DFT results

| Formula | Symmetry | Functional | Bulk modulus [GPa] | experimental value |
|---|---|---|---|---|
| lutetium bismuth magnesium oxide LuBiMg2O6 | No. 146 | DFT (r2SCAN) | 137 | - |
| cesium bismuth oxide CsBiO2 | No. 15 | DFT (r2SCAN) | 23 | - |
| nickel gallium fluoride NiGaF7 | No. 2 | r²SCAN+rVV10 | 43 | - |
| ThCoNiH2 | P63/mmc | DFT (r2SCAN) | 127 | - |
| zincblende aluminium antimonide | - | DFT (r2SCAN) | 56 | bulk modulus 58.1 GPa |
| Li2Mg8InGaO12 | C2/m | r²SCAN+rVV10 | 164 | - |
| intermetallic RbSnBi | No. 186 | r²SCAN+rVV10 | 23 | - |
| Mn(AsF6)2 (manganese(II) hexafluoroarsenate) | No. 148 | r²SCAN+U+rVV10 | 24 | - |
| Ca3O(CO4) | No. 140 | DFT (r2SCAN) | 117 | - |
| nickel silicide Ni7Si | No. 212 | DFT (r2SCAN) | 222 | - |
| Fe2SiO4 | R-3 | r²SCAN+U | 122 | Fe2SiO4 (γ (spinel), Fd-3m): bulk modulus 205 GPa (adiabatic, ultrasonic) |
| Ag6As4O13F | No. 8 | DFT (r2SCAN) | 40 | - |
| Fe2(SO4)3 (iron(III) sulphate) | No. 148 | r²SCAN+rVV10 | 54 | - |
| intermetallic Mg3Cu2 | No. 136 | DFT (r2SCAN) | 67 | - |
| intermetallic Li2CuAl | No. 216 | DFT (r2SCAN) | 58 | - |
| Cd2Sb4SiBr8 | P3m1 | r²SCAN+rVV10 | 15 | - |